DFT results

| compound | case | method | remark | log10 r (r in s⁻¹ per free site), from the gas phase at 1 Torr and 300 °C | log10 r (r in s⁻¹ per free site), from the gas phase at 1 Torr and 400 °C | common logarithm of the rate constant in s⁻¹ for the adsorbed reactant to cross the barrier at 100 °C | common logarithm of the rate constant in s⁻¹ for the adsorbed reactant to cross the barrier at 200 °C | common logarithm of the rate constant in s⁻¹ for the adsorbed reactant to cross the barrier at 300 °C | common logarithm of the rate constant in s⁻¹ for the adsorbed reactant to cross the barrier at 400 °C |
|---|---|---|---|---|---|---|---|---|---|
| hydroxylated monoclinic HfO$_{2}$($\bar{1}$11) with 2.3×10¹⁴ cm⁻² terminal and 2.3×10¹⁴ cm⁻² bridging OH groups | reaction O-SiMe2(NMe2)* + H2O → O-SiMe2(OH)* + HNMe2 (co-reactant's ligand exchange; following O-H* + SiMe2(NMe2)2 → O-SiMe2(NMe2)* + HNMe2; the grafted Si is bonded to one O of the surface), in-plane supercell area 1.31 nm² | transition-state theory on HSE06-D3(BJ)//r2SCAN+rVV10 | r2SCAN+rVV10 missed its lab check on barriers; a higher saddle may lie on the way; the barrier may be largely the molecule's release from another site | -9.8 | -8.2 | -19.8 | -13.0 | -8.6 | -5.5 |